DFT results

Within r²SCAN+rVV10, wurtzite Al0.67Sc0.33N with Gd on 16.7% of the cation sites (stress-free, one quasi-random Al24Sc16Gd8N48 cell, uniform polarization reversal through the layered hexagonal structure) (remark: 4f levels left out) is found to have a VTS per cation of 24.57 Å3, a saddle-point c/a ratio of 1.276 and a calculated energy band gap (at the transition state) of 1.24 eV.